Compound	Space group	Functional	WGP extinction ratio at 365 nm [dB]	TM transmittance of the wire-grid polarizer at 365 nm [%]
Y11Ag4In9	Cmmm	Meep, on r2SCAN	25.4	66
Ni2CuB	C2/m	Meep, on r2SCAN	21.1	64